DFT results

VTiSSe3 (Pm) by PBE (remark: doubtful: it includes the strain energy of another functional's geometry) → formation energy -1.00 eV/atom
Hg3 S1 Se1 Te1 (Imm2, #44) by PBEsol → formation energy -0.15 eV/atom